Simulation summary

shorted capacitor of polar (Pca21) Hf0.5Zr0.5O2 (001) on Ti-ended TiN(111) and under Mo(110), 8 cation planes thick, ordered alloy, rock-salt TiN and bcc Mo strained to fit the film, abrupt single-domain model, polarization counted from cubic fluorite, polarized away from the top interface by PBEsol on r2SCAN+rVV10 geometries (remark: the same calculation in HSE06 missed its lab check; the film became distorted at an interface) => Schottky barrier for electrons Φ_Bn (P away from the contact) 1.26 eV, Φ_n (P pointing toward the interface) 0.30 eV, hole barrier height for polarization directed away from the interface 2.74 eV, p-type SBH (polarization into the interface) 3.69 eV
reaction AlH(dmap)* → Al(dmap)* + H* on Al/Cu-terminated η2-CuAl(001) (axes b < c < a), dmap: 1-dimethylamino-2-propoxide by optB88-vdW//rev-vdW-DF2 (remark: the same calculation in rev-vdW-DF2 missed its lab check) => E_a from the adsorbed reactant 0.71 eV
the gas-phase protolysis Hf(CH3O)Cl3 + CH3OH → Hf(CH3O)2Cl2 + HCl by transition-state theory with Eckart tunneling on PBE0-D3(BJ)//ωB97X-D3(BJ) (remark: the same calculation in ωB97M-V missed its lab check on rates) => log10 k at 100 °C (high-pressure limit, k in cm³ molecule⁻¹ s⁻¹) -15.2, log10 k at 200 °C (high-pressure limit, k in cm³ molecule⁻¹ s⁻¹) -15.0, log10 k at 300 °C (high-pressure limit, k in cm³ molecule⁻¹ s⁻¹) -14.8, log10 k at 400 °C (high-pressure limit, k in cm³ molecule⁻¹ s⁻¹) -14.6
outward diffusion of F at the W(100) surface, 1.2 F atoms/nm², from its most stable site 2.15 to 4.3 Å deep to that up to 2.15 Å deep by rev-vdW-DF2 (remark: not checked against measurements) => overall activation energy (no ZPE) 0.08 eV, zero-point energy (ZPE) contribution to the activation barrier -0.02 eV, frequency prefactor evaluated at 300 °C 7.5e+12 s⁻¹
AuAl2 (space group Fm-3m, cubic), free-standing 0.35 nm thick (111) film, 3 atomic layers thick, terminated on each side by Al 0.87 Å above the next Au plane before relaxation, current in the [10-1] direction at 300 K by RPBE on rescaled r2SCAN geometries (remark: not checked against measurements) => width-normalized ballistic conductance at ΔE_F = -0.2 eV 4.54 G₀/nm, width-normalized ballistic conductance at ΔE_F = -0.1 eV 4.55 G₀/nm, width-normalized ballistic conductance at ΔE_F = +0.1 eV 4.38 G₀/nm, width-normalized ballistic conductance at ΔE_F = +0.2 eV 3.95 G₀/nm
BH3* → BH2* + H* on acac-precovered Ir(111) (1.9 acac/nm²), 1.61 nm² cell, acac: acetylacetonate by optB88-vdW//rev-vdW-DF2 (remark: not checked against measurements) => reaction energy at infinite separation of the adsorbed species 0.01 eV
otherwise clean Si(001)-2×1 with rebonded SB steps, reaction SiCl3* → SiCl2* + Cl* (decomposition of an adsorbed fragment; the group's Cl moves to a surface Si atom that is two bonds from its site, and its Si atom bonds to a surface Si atom that is bonded to its site) at two neighbouring rebonded atoms at a step's foot (Si-SiCl3 and Si-Cl), 4.73 nm² cell by transition-state theory on RPBE//r2SCAN+rVV10 (remark: r2SCAN+rVV10 missed its lab check on barriers; a bare dimer is flat rather than buckled in some state; its electronic state is in doubt; the steps were kept buckled, though a level form with spins is lower in some methods) => decadic logarithm of the kinetic constant for passing over the barrier, k in s⁻¹, at 400 °C 8.2, decadic logarithm of the kinetic constant for passing over the barrier, k in s⁻¹, at 600 °C 9.4, decadic logarithm of the kinetic constant for passing over the barrier, k in s⁻¹, at 800 °C 10.1, decadic logarithm of the kinetic constant for passing over the barrier, k in s⁻¹, at 1000 °C 10.6
TaB2 (space group P6/mmm), In migration by the vacancy mechanism, on Ta's site, paired with a vacancy of Ta by PBEsol on r2SCAN geometries (remark: not checked against measurements; activation energies built on it missed their lab check) => migration barrier within the (001) plane 5.93 eV, upper limit on the migration energy for diffusion in all three dimensions 8.40 eV, energy of the highest solute–vacancy exchange transition state above the lowest-energy solute–vacancy pair 0.86 eV
Pt, vacancy–Ni defect pair (Va_Pt–Ni_Pt), in the most stable geometry along its diffusion pathway by RPBE (remark: a rival form or path lies close; the same calculation in PBEsol missed its lab check) => P_min, lowest principal value of the elastic dipole tensor P_ij (P > 0 for expansion) -15.6 eV, intermediate principal elastic dipole component (sign convention: positive = expansive) -15.3 eV, P_1 (elastic dipole principal values ordered P_1 ≥ P_2 ≥ P_3, positive for dilatation of the crystal) -15.3 eV
α-cristobalite SiO2(101) with 4.9 single silanols per nm², band of the antisymmetric deformation of CH3 bonded to Si (6 modes per cell) at the reacting site before the step O-SiMe3* + ZnEt2 → O-ZnEt* + SiMe3Et (earlier: SiMe3(NMe2) binds at O-H and loses NMe2 as HNMe2), 1.6 nm² cell by r2SCAN+rVV10 (remark: such values missed their lab check in r2SCAN+rVV10) => intensity-weighted band centre (harmonic) 1455 cm-1, harmonic frequency with H replaced by D 1049 cm-1
second transition-state structure for breaking the In-As bond between In(OH)2(H2O) and AsH2 in an InAs cluster model through acid hydrolysis by H3O⁺ in aqueous solution, no further explicit waters, etchant at 1 mol/L, hydrolysis; at this point: In-As breaks by B3LYP-D4/C-PCM => distance between the central In and the leaving As 3.586 Å, absolute value of the imaginary frequency 58 cm-1
a-GeSe2, one NH3 molecule, saddle point at a single cell's diffusion bottleneck, whose center is 2.15 Å from the closest atom of the guest-free glass, closest contact d(H–Se) = 2.62 Å by r2SCAN+rVV10 (remark: a learned potential made the glass; one of the path's saddles is unconfirmed, so the barrier may be too low; a lower path may be missing) => highest harmonic vibrational wavenumber of the guest in the rigid glass 3560 cm-1, ω_harm of the guest (2nd highest mode, fixed host) 3540 cm-1, harmonic vibrational frequency of the guest's 3rd highest mode with the glass atoms frozen 3420 cm-1, harmonic wavenumber ν̃ of the 4th highest guest mode in a rigid glass matrix 1620 cm-1, harmonic wavenumber ν̃ of the 5th highest guest mode in a rigid glass matrix 1610 cm-1, harmonic wavenumber ν̃ of the 6th highest guest mode in a rigid glass matrix 1080 cm-1